Hf4CN3 (R-3m), P in an interstitial position (P_i) by r2SCAN meta-GGA (remark: with one N atom pushed out of its site) -> binding energy of a single interstitial P atom -5.22 eV, V(host + one P atom) − V(host) 21.5 Å3
Zr4AlC2 (Cmcm), interstitial P by r2SCAN meta-GGA -> binding energy of a single interstitial P atom -0.71 eV, V(host + one P atom) − V(host) 15.8 Å3, change in the cell's net magnetic moment due to a single phosphorus interstitial 0.00 μB
GaZr4N3 (P6_3/mmc), P in an interstitial position (P_i) by r2SCAN meta-GGA -> binding energy of a single interstitial P atom 0.16 eV, V(host + one P atom) − V(host) 4.1 Å3, change in the cell's net magnetic moment due to a single phosphorus interstitial 0.00 μB
Ti5Si (R32), P in an interstitial position (P_i) by r2SCAN meta-GGA -> binding energy of a single interstitial P atom 0.24 eV, V(host + one P atom) − V(host) 16.4 Å3, change in the cell's net magnetic moment due to a single phosphorus interstitial 1.55 μB
C49 TiSi2 (Cmcm), interstitial P by r2SCAN meta-GGA (remark: with the framework broken) -> binding energy of a single interstitial P atom -4.52 eV
Ti4C3N (Pm-3m), P in an interstitial position (P_i) by r2SCAN meta-GGA (remark: sensitive to the k-mesh) -> binding energy of a single interstitial P atom -5.68 eV
Fe5B2 (Cmmm), interstitial P by r2SCAN meta-GGA -> binding energy of a single interstitial P atom -2.83 eV, V(host + one P atom) − V(host) 17.9 Å3, change in the cell's net magnetic moment due to a single phosphorus interstitial -0.21 μB
CaGdO2 (R-3m), P in an interstitial position (P_i) by r2SCAN meta-GGA (remark: with one O atom pushed out of its site, with the framework broken) -> binding energy of a single interstitial P atom -0.88 eV
YTiNi (P4/nmm), P in an interstitial position (P_i) by r2SCAN meta-GGA -> binding energy of a single interstitial P atom 1.76 eV, V(host + one P atom) − V(host) 16.9 Å3, change in the cell's net magnetic moment due to a single phosphorus interstitial 0.00 μB
FeCo4Ga (C2/m), P in an interstitial position (P_i) by r2SCAN meta-GGA (remark: with the framework broken) -> binding energy of a single interstitial P atom -2.16 eV
Sr4Ti3O10 (I4/mmm), interstitial P by r2SCAN meta-GGA (remark: with one O atom pushed out of its site) -> binding energy of a single interstitial P atom -3.74 eV, V(host + one P atom) − V(host) 23.7 Å3
BiIn4Te3 (I4/mmm), P in an interstitial position (P_i) by r2SCAN+rVV10 (remark: with the framework broken) -> binding energy of a single interstitial P atom -1.11 eV
Ti3P-type Ta3Ge, P in an interstitial position (P_i) by r2SCAN meta-GGA -> binding energy of a single interstitial P atom -0.17 eV, V(host + one P atom) − V(host) 15.0 Å3, change in the cell's net magnetic moment due to a single phosphorus interstitial 0.00 μB
LaNi5Ge3 (Cmcm), P in an interstitial position (P_i) by r2SCAN meta-GGA (remark: with the framework broken) -> binding energy of a single interstitial P atom -0.94 eV
zincblende CdS, P in an interstitial position (P_i) by r2SCAN meta-GGA -> binding energy of a single interstitial P atom -2.80 eV, V(host + one P atom) − V(host) 27.0 Å3, change in the cell's net magnetic moment due to a single phosphorus interstitial 1 μB
La4Pd3Sn (Pmm2), P in an interstitial position (P_i) by r2SCAN meta-GGA -> binding energy of a single interstitial P atom 1.88 eV, V(host + one P atom) − V(host) 19.0 Å3, change in the cell's net magnetic moment due to a single phosphorus interstitial 0.00 μB
Co13Ir2 (P-1), P in an interstitial position (P_i) by r2SCAN meta-GGA -> binding energy of a single interstitial P atom -1.30 eV, V(host + one P atom) − V(host) 11.2 Å3, change in the cell's net magnetic moment due to a single phosphorus interstitial -2.17 μB